First-principles data

With r2SCAN, we obtain for Cs₄Bi₃Cl₃ [Cm, #8] a mean nearest-neighbour distance of Bi of 2.955 angstrom.